r2SCAN+U run on TiRu3O6 (No. 146) finished: heat of formation = -1.59 eV per atom
r2SCAN+rVV10 run on Pt2InSb (No. 31) finished: volume = 19.3 Å3/atom
r2SCANh run on CdMn3S4 (P3m1) finished: net spin moment = 0.00 μB/atom
the RPA on a reaction (on r2SCAN's orbitals) run on YPtGe (No. 62), reaction: uptake_N2 finished: −ΔE_RPA for N2 uptake = 2.22 eV per molecule
r2SCAN meta-GGA run on TbMn4Fe8 (No. 42) (remark: 4f moments left out) finished: net spin moment = 1.48 μB/atom
r2SCAN meta-GGA run on Ba2SnMo2N4 (No. 139) finished: volume = 18.4 Å3/atom
r2SCAN meta-GGA run on Zr2TiN4 (No. 12) finished: computed smallest direct band-gap energy Eg,dir = 1.67 eV
r2SCAN meta-GGA run on Zr2Cr3Ni (No. 63) finished: bulk modulus B = 107 GPa
r2SCAN+rVV10 run on CuAl2Sn2P5 (P3m1) finished: heat of formation = -0.26 eV per atom
r2SCAN+rVV10 run on TiMoCo2Ge2(112) (No. 122), without spin polarization (remark: may be polar) finished: E_surf = 2.60 J m-2
r2SCAN+rVV10 run on Zn3Bi (No. 166) finished: D_calc = 8.76 g/cm3, energy above the convex hull of competing phases = 148 meV/atom, atomization energy per atom = 1.75 eV per atom, total DOS at the Fermi energy = 0.30 per eV per atom
r2SCAN meta-GGA run on Mo3CrC3 (Amm2) finished: net spin moment = 0.01 μB/atom
r2SCAN meta-GGA run on Ga7B3 (No. 147) finished: net spin moment = 0.00 μB/atom
r2SCAN+U run on MnPdF4 (No. 148) finished: modulus of elasticity in shear = 36 GPa, modulus of elasticity in tension = 99 GPa
r2SCAN meta-GGA run on V3In2Sn5 (No. 38), without spin polarization finished: volume = 24.6 Å3/atom
r2SCAN meta-GGA run on SiAs4O12 (Cmmm) finished: modulus of elasticity in shear = 113.9 GPa, modulus of elasticity in tension = 287 GPa
r2SCAN+rVV10 run on Fe2SBr2 (No. 7) (remark: the magnetic order is undecided) finished: net spin moment = 0.00 μB/atom
r2SCAN meta-GGA run on Zr4V3CrAs4 (No. 123) finished: modulus of elasticity in shear = 73 GPa, modulus of elasticity in tension = 186 GPa
r2SCAN meta-GGA run on lithium hexahydridoplatinate(IV) (No. 225) finished: average energy required to remove all H2 = 0.71 eV per molecule, relative mass loss Δm/m0 on full H2 removal = 2.81 %
r2SCAN meta-GGA run on La3NiO4 (R-3m) finished: net spin moment = 0.00 μB/atom
r2SCAN meta-GGA run on Ag3(HSeO4)(SeO4) (No. 1) finished: D_calc = 4.94 g/cm3, energy above the convex hull of competing phases = 28 meV/atom, atomization energy per atom = 3.33 eV per atom
PBE0 run on Na2Ni3Mn2Sn2O10 (P-1) finished: maximum on-site magnetic moment = 4.27 Bohr magnetons, saturation magnetisation μ_0M_s = 0.00 T, energy gain of the FM state over the most stable alternative spin configuration = -40 meV per magnetic atom
r2SCAN+rVV10 run on Ti3Cu3Sb4 (No. 194) finished: D_calc = 7.09 g/cm3, energy above the convex hull of competing phases = 157 meV/atom, atomization energy per atom = 4.04 eV per atom, total DOS at the Fermi energy = 0.58 per eV per atom
r2SCAN+DMFT at 600 K with U = 6.4 eV and a fixed double counting run on Co6Pd3C (Fmmm), u: 6.4, double counting: fixed, bands: r2scan, kelvin: 600 finished: relative DMFT spectral weight of the magnetic ions at the poorer gap edge (taken as 0 for no gap or a gap set by a wide band) = 0.00 %
r2SCAN meta-GGA run on ZrFe5Ge (P4/nmm) finished: volume = 13.9 Å3/atom
r2SCAN meta-GGA run on MnFeAs (No. 189) finished: modulus of elasticity in shear = 48 GPa, modulus of elasticity in tension = 121 GPa
HSE06 hybrid DFT run on Na3AlSiO4(CO3) (No. 11) finished: computed smallest direct band-gap energy Eg,dir = 6.08 eV, D_calc = 2.85 g/cm3, energy above the convex hull of competing phases = 34 meV/atom
r2SCAN meta-GGA run on Ti2Si(001) (No. 140) finished: work function Φ = 4.42 eV
r2SCAN meta-GGA run on Sc3MgSi (Cmcm) finished: volume = 22.0 Å3/atom
r2SCAN meta-GGA run on MoBe12 (No. 139) finished: volume = 8.4 Å3/atom
DFT (PBEsol) run on Mg3Nb4CrC8 (R-3m) finished: heat of formation = 0.05 eV per atom
DFT (PBEsol) run on HfPtGe (No. 62) finished: modulus of elasticity in shear = 89 GPa, modulus of elasticity in tension = 232 GPa